With transition-state theory on r2SCAN+rVV10, we obtain for a single Mg adatom at a type-A step edge (square microfacet) of Al(111) (remark: this method missed its lab check on barriers; only a scale, as the barrier is under 3 kT) a per-path rate constant for adatom hopping on the terrace at 25 °C of 7.1e+11 s⁻¹, a per-path rate constant for adatom hopping on the terrace at 100 °C of 8.2e+11 s⁻¹, a per-path rate constant for adatom hopping on the terrace at 250 °C of 9.8e+11 s⁻¹ and a per-path rate constant for adatom hopping on the terrace at 400 °C of 1.1e+12 s⁻¹. With transition-state theory on PBEsol, we obtain for isolated In(ads) at step B (triangular microfacet) of Ru(0001) (remark: the same calculation in r2SCAN+rVV10 missed its lab check on barriers; only a scale, as the barrier is under 3 kT) a per-path rate constant for adatom hopping on the terrace at 100 °C of 9.4e+10 s⁻¹, a per-path rate constant for adatom hopping on the terrace at 250 °C of 2e+11 s⁻¹ and a per-path rate constant for adatom hopping on the terrace at 400 °C of 3e+11 s⁻¹.